Calculated properties

Formula & Space group & Case & Functional & Remark & Result \\
\hline
4H-silicon carbide & P63mc, #186 & (Ga_Si + B_C) complex, 4H polytype, charge 0, on the C site with 4 Si at 1.89 Å and the Si site with 4 C at 1.89 to 1.90 Å, atom: Ga with 3 C at 1.96 Å and 1 B at 2.30 Å, part of the defect & HSE06 ΔSCF on r2SCAN geometries & such values missed their lab check, which had only other elements & Ga 2p BE shift referenced to the gallium-on-silicon defect with charge -1 1.21 eV \\
a-InGaO (In:Ga = 1:5) & - & Ga atom (with a share of the trapped electrons; neighbours O at 1.96, 2.00 and 2.15 Å; nearest metal In at 2.96 Å; 3.25 Å from the defect) at an O vacancy holding one H (charge -1; as H on metal; the missing O was bonded to 3 Ga; nearest metals Ga at 2.0 Å, Ga at 2.2 Å, Ga at 2.2 Å, Ga at 3.4 Å and In at 3.5 Å) & r2SCAN ΔSCF & not checked against measurements; a learned potential made the glass; it may ionize in a larger cell; metals trap two of the electrons, and in HSE06 such forms are almost never as stable as charge +1; without the cell's charged background, about 0.2 eV higher per unit of positive charge & Ga 2p core-level shift (CLS) from the mean Ga binding energy in the pristine film -0.85 eV \\
amorphous Ga-Zn oxide (Ga:Zn = 5:1) & - & Ga atom (with a share of the trapped electrons; neighbours O at 1.86, 1.94, 1.97 and 2.02 Å; nearest metal Ga at 2.60 Å; 1.61 Å from the defect) at an O vacancy (charge 0; the missing O was bonded to 3 Ga; nearest metals Ga at 1.4 Å, Ga at 1.6 Å, Ga at 2.0 Å, Ga at 2.8 Å and Zn at 3.1 Å) & r2SCAN ΔSCF & not checked against measurements; a learned potential made the glass & Ga 2p core-level shift (CLS) from the mean Ga binding energy in the pristine film -0.53 eV \\
monoclinic gallium oxide & - & Ni_Ga center, charge +1, on the Ga site with 6 O at 1.94 to 2.07 Å, atom: Ga with 6 O at 1.92 to 2.11 Å, 3.1 Å from the defect & r2SCAN ΔSCF & such values missed their lab check, which had only other elements & Ga 2p BE shift referenced to the same crystallographic site in the pristine host 0.38 eV; Ga 2p BE shift referenced to the mean over Ga sites in the pristine host 0.34 eV; initial-state contribution to the Ga 2p core-level shift relative to the same site in the perfect crystal 0.45 eV; core-hole screening component of the gallium 2p XPS chemical shift vs. the same crystallographic site in the defect-free crystal -0.07 eV \\
amorphous In-Ga-Zn oxide (In:Ga:Zn = 2:1:2) & - & Ga atom (neighbours O at 1.89, 1.92, 1.92 and 1.98 Å; H at 1.75 Å; nearest metal Ga at 2.98 Å; 1.75 Å from the defect) at interstitial H (charge -1; as H on metal; nearest metals Ga at 1.7 Å, In at 1.8 Å, Zn at 3.0 Å, In at 3.0 Å and Zn at 3.1 Å) & LAK ΔSCF on r2SCAN geometries & not checked against measurements; a learned potential made the glass; usually not the lowest form at this charge; includes a lasting rearrangement of the glass; without the cell's charged background, about 0.2 eV higher per unit of positive charge & Ga 2p core-level shift (CLS) from the mean Ga binding energy in the pristine film 0.02 eV \\
zinc-blende GaP & F-43m & vacancy of Ga next to a vacancy of P, charge -2, atom: Ga with 4 P at 2.31 to 2.39 Å, 3.8 Å from the defect & PBEsol ΔSCF on r2SCAN geometries & such values missed their lab check, which had only other elements; one k-point can split like atoms by about 0.3 eV & ΔE_B(Ga 2p) relative to the perfect crystal -0.79 eV \\
amorphous In-Ga-Zn oxide (In:Ga:Zn = 1:1:2) & - & nearest metal to an H on metal at an O vacancy holding one H (charge +1) & LAK ΔSCF on r2SCAN geometries & not checked against measurements; a learned potential made the glass; without the cell's charged background, about 0.2 eV higher per unit of positive charge; some sites include a lasting rearrangement of the glass & Ga 2p binding energy minus its mean value in the defect-free film (averaged over 9 Ga sites) 0.30 eV; ΔE_B(Ga 2p) relative to the Ga average in the defect-free film (minimum of 9 Ga sites) 0.03 eV; XPS binding-energy shift of Ga 2p from the gallium average in the defect-free film (highest value among 9 sites where the probed atom is Ga) 0.60 eV; Zn 2p binding energy minus its mean value in the defect-free film (averaged over 12 Zn sites) 0.29 eV; ΔE_B(Zn 2p) relative to the Zn average in the defect-free film (minimum of 12 Zn sites) -0.38 eV; XPS binding-energy shift of Zn 2p from the zinc average in the defect-free film (highest value among 12 sites where the probed atom is Zn) 0.54 eV \\
amorphous indium gallium zinc oxide with an atomic ratio of In:Ga:Zn = 2:3:1 & - & Ga atom (with a share of the trapped electrons; neighbours O at 1.88, 1.89, 2.12 and 2.14 Å; nearest metal In at 2.71 Å; 1.95 Å from the defect) at an O vacancy (charge 0; the missing O was bonded to 2 In and 2 Ga; nearest metals In at 1.9 Å, Ga at 1.9 Å, Ga at 2.4 Å, In at 2.4 Å and In at 3.6 Å) & r2SCAN ΔSCF & not checked against measurements; a learned potential made the glass & Ga 2p core-level shift (CLS) from the mean Ga binding energy in the pristine film -0.26 eV \\
low-density non-crystalline InGaZnO4 (mass density 4.75 g/cm³) & - & nearest metal to an H on metal at an O vacancy holding one H (charge +1) & HSE06 ΔSCF on r2SCAN geometries & not checked against measurements; a learned potential made the glass; without the cell's charged background, about 0.2 eV higher per unit of positive charge; some sites include a lasting rearrangement of the glass & Ga 2p binding energy minus its mean value in the defect-free film (averaged over 13 Ga sites) 0.35 eV; ΔE_B(Ga 2p) relative to the Ga average in the defect-free film (minimum of 13 Ga sites) -0.14 eV; XPS binding-energy shift of Ga 2p from the gallium average in the defect-free film (highest value among 13 sites where the probed atom is Ga) 1.01 eV \\
amorphous In-Ga oxide (In:Ga = 1:1) & - & Ga atom (with a share of the trapped electrons; neighbours O at 1.89, 1.91, 2.06 and 2.08 Å; nearest metal In at 2.75 Å; 1.75 Å from the defect) at an O vacancy (charge 0; the missing O was bonded to 1 In and 2 Ga; nearest metals In at 1.5 Å, Ga at 1.8 Å, Ga at 2.5 Å, Ga at 3.0 Å and Ga at 3.6 Å) & LAK ΔSCF on r2SCAN geometries & not checked against measurements; a learned potential made the glass & Ga 2p core-level shift (CLS) from the mean Ga binding energy in the pristine film -0.39 eV \\
Al2O3 on (0001)-oriented GaN & - & Ga atom (bonded to 3 N at 1.85 to 1.87 Å; 2.4 Å from the defect's centre; 1.8 Å into the GaN from the interface at the N face (000-1) of GaN) at an N vacancy (charge +3; 0.9 Å into the GaN from the interface at the N face (000-1) of GaN) in a stack & HSE06 ΔSCF & atoms' shifts narrowly missed their lab check; one small model of the interface; the glass has partly ordered & Ga 2p BE shift vs. the same atom without the defect 2.07 eV \\
a-InGaO (In:Ga = 1:2) & - & Ga atom (with a share of the trapped electrons; neighbours O at 1.87, 1.89, 1.96 and 1.98 Å; nearest metal In at 2.71 Å; 1.7 Å from the defect) at an O vacancy (charge 0; the missing O was bonded to 1 In and 2 Ga; nearest metals Ga at 1.7 Å, In at 1.8 Å, Ga at 2.4 Å, Ga at 3.4 Å and Ga at 3.4 Å) & LAK ΔSCF on r2SCAN geometries & not checked against measurements; a learned potential made the glass; it may ionize in a larger cell & Ga 2p core-level shift (CLS) from the mean Ga binding energy in the pristine film -1.15 eV \\
B1 magnesium oxide & - & (N_O + Ga_Mg) complex, charge 0, atom: Ga with 1 N at 1.92 Å and 5 O at 2.10 to 2.11 Å, part of the defect & PBEsol ΔSCF on r2SCAN geometries & such values missed their lab check, which had only other elements & Ga 2p BE shift referenced to the gallium-on-magnesium defect with charge +1 -0.86 eV \\
a-GaZnO (Ga:Zn = 1:1) & - & Ga atom (neighbours O at 1.82, 1.83 and 1.88 Å; H at 1.63 Å; nearest metal Ga at 3.03 Å; 1.63 Å from the defect) at an O vacancy holding one H (charge -1; as H on metal; the missing O was bonded to 1 Ga and 2 Zn; nearest metals Ga at 1.7 Å, Zn at 2.0 Å, Zn at 2.3 Å, Zn at 2.8 Å and Ga at 3.6 Å) & LAK ΔSCF on r2SCAN geometries & not checked against measurements; a learned potential made the glass; it may ionize in a larger cell; metals trap two of the electrons; without the cell's charged background, about 0.2 eV higher per unit of positive charge & Ga 2p core-level shift (CLS) from the mean Ga binding energy in the pristine film 0.19 eV \\
a-InGaO (In:Ga = 3:1) & - & Ga atom (neighbours O at 1.86, 1.93, 1.94, 1.97 and 2.01 Å; nearest metal Ga at 3.13 Å), defect-free quenched configuration #5 & r2SCAN ΔSCF & not checked against measurements; a learned potential made the glass & Ga 2p core-level shift (CLS) from the mean Ga binding energy in the pristine film -0.35 eV \\
a-GaZnO (Ga:Zn = 2:1) & - & metal with a share of the trapped electrons at an O vacancy holding one H (charge -1; with two electrons trapped on metals) & HSE06 ΔSCF on r2SCAN geometries & not checked against measurements; a learned potential made the glass; without the cell's charged background, about 0.2 eV higher per unit of positive charge; some sites may ionize in a larger cell; some sites include a lasting rearrangement of the glass & Ga 2p binding energy minus its mean value in the defect-free film (averaged over 40 Ga sites) -0.63 eV; ΔE_B(Ga 2p) relative to the Ga average in the defect-free film (minimum of 40 Ga sites) -1.19 eV; XPS binding-energy shift of Ga 2p from the gallium average in the defect-free film (highest value among 40 sites where the probed atom is Ga) -0.19 eV; average Ga 2p binding energy of the 3 sites bonded to 2 O and 1 H minus the average for Ga in the defect-free film -0.38 eV; average Ga 2p binding energy shift of the 32 Ga atoms coordinated by 3 O, with respect to the Ga average in the defect-free film -0.66 eV; average Ga 2p binding energy of the 3 sites bonded to 3 O and 1 H minus the average for Ga in the defect-free film -0.44 eV \\